## α-cristobalite SiO2(101) slab bearing 4.9 single silanols (≡Si-OH) per square nanometer of surface, band of the Si-O stretch of OH bonded to Hf and Si (one mode per cell) at the reacting site before the step O-HfCl3* + N2H4 → O-HfCl2(NHNH2)* + HCl (earlier: HfCl4 binds at O-H and loses Cl as HCl), 1.6 nm² per periodic cell
DFT (PBEsol) results
remark: such values missed their lab check in r2SCAN+rVV10; less sure, as it couples to atoms that were held
harm. freq.: 807 cm^-1

## amorphous InGaZnO4 with a surface OH density of 6.9 nm⁻², band of the bend of OH bonded to Ga and In (the 4th highest in wavenumber of 4 such; 2 modes per cell) at the reacting site after the step O-H* + WF6 → O-WF5* + HF, 1.2 nm² per periodic cell
DFT (PBEsol) results
remark: such values missed their lab check in r2SCAN+rVV10; one small patch, and a learned potential made the glass; the product may have lower forms
intensity-weighted centroid of the harmonic frequencies: 476 cm^-1

## (001) facet of monoclinic HfO2 hydroxylated to 7.6 bridging OH sites per nm², band of the O-H stretch of hydrogen-bonded OH bonded to two Hf (the lower in wavenumber of 2 such; one mode per cell) at the reacting site after the step O-H* + O-HfCl3* → (O)2HfCl2* + HCl (earlier: HfCl4 binds at O-H and loses Cl as HCl; one surface proton had also moved), 1.1 nm² per periodic cell
rev-vdW-DF2 results
remark: such values missed their lab check in r2SCAN+rVV10; the product may have lower forms
harm. freq.: 2865 cm^-1

## otherwise H-passivated (110) surface of Si, loss peak (mostly the Si-H stretch of SiH bonded to three Si) in the infrared difference spectrum (after less before, reacting groups only, field normal to the surface, 20 cm-1 line width) of the step SiH3CH3(g) → SiH3* + CH3* (at two bonded surface atoms (bare Si and bare Si)), 1.3 nm² per periodic cell
r2SCAN+rVV10 results
remark: the product may have lower forms
harm. freq.: 2157 cm^-1

## β-Si3N4(0001) with NH2 and NH coverages of 6.0 and 6.0 nm⁻², band of the torsion of NH2 bonded to Si (mixed with the wag of NH2 bonded to Si; one mode per cell) at the reacting site before the step N-H* + N-Hf(NH2)3* → (N)2Hf(NH2)2* + NH3 (earlier: HfCl4 binds at N-H and loses Cl as HCl, then NH3 replaces the grafted group's Cl with NH2, releasing HCl (three times)), 1.5 nm² per periodic cell
rev-vdW-DF2 results
remark: such values missed their lab check in r2SCAN+rVV10
harm. freq.: 725 cm^-1

## bare tungsten (110) substrate, band of the C-H stretch of CH bonded to two C and two W (mixed with the C-H stretch of CH bonded to two C and W; one mode per cell) at the reacting site after the step aniline → NHPh* + H* (aniline dissociates at a bond to H), 1.1 nm² per periodic cell
r2SCAN+rVV10 results
remark: such values missed their lab check in r2SCAN+rVV10; the product may have lower forms
harm. freq.: 3043 cm^-1
0→1 transition wavenumber (Morse oscillator estimate): 2908 cm^-1
harmonic wavenumber after deuteration (H → D): 2240 cm^-1

## bare Ru(0001), band of the antisymmetric deformation of CH3 bonded to N (mixed with the umbrella of CH3 bonded to N; the lower in wavenumber of 2 such; 4 modes per cell) at the reacting site after the step Ta(NMe2)5 → Ta(NMe2)4* + NMe2*, 1.0 nm² cell
rev-vdW-DF2 results
remark: such values missed their lab check in r2SCAN+rVV10; the product may have lower forms
intensity-weighted centroid of the harmonic frequencies: 1352 cm^-1